| Compound | System | Theory | Remark | Result |
|---|---|---|---|---|
| amorphous InGaZnO4 | O atom (bonded to 1 In, 1 Ga and 2 Zn; 3.23 Å from the defect) at interstitial H (charge +1; as a hydroxyl; nearest metals Ga at 2.4 Å, Ga at 2.6 Å, In at 2.7 Å, In at 2.8 Å and In at 2.8 Å) | r²SCAN | such values missed their lab check; a learned potential made the glass | ¹⁷O quadrupole coupling constant (C_Q) 4.14 MHz; EFG tensor asymmetry 0.87 |
| amorphous 3:2:1 indium-gallium-zinc oxide | O atom (bonded to 3 In; 3.01 Å from the defect) at an O vacancy (charge 0; the missing O was bonded to 2 In and 1 Ga; nearest metals In at 1.7 Å, In at 1.8 Å, Ga at 2.4 Å, In at 3.0 Å and Ga at 3.4 Å) | r²SCAN | such values missed their lab check; a learned potential made the glass | ¹⁷O quadrupole coupling constant (C_Q) -3.71 MHz; EFG tensor asymmetry 0.81 |
| amorphous In-Ga-Zn oxide (In:Ga:Zn = 3:1:2) | O atom (bonded to 1 In, 1 Ga and 2 Zn; 3.94 Å from the defect) at interstitial H (charge -1; as H on metal; nearest metals Zn at 1.8 Å, In at 1.9 Å, Zn at 2.5 Å, In at 2.7 Å and Ga at 3.3 Å) | r²SCAN | such values missed their lab check; a learned potential made the glass; usually not the lowest form at this charge; includes a lasting rearrangement of the glass; the sign means little, as η is near 1 | ¹⁷O quadrupole coupling constant (C_Q) -1.98 MHz; EFG tensor asymmetry 0.96 |
| amorphous 1:4:1 indium-gallium-zinc oxide | O atom (bonded to 1 In and 2 Ga at 1.89 to 2.22 Å), pristine, quenched model 2 | HSE06 on r2SCAN geometries | such values missed their lab check; a learned potential made the glass | ¹⁷O quadrupole coupling constant (C_Q) 5.07 MHz |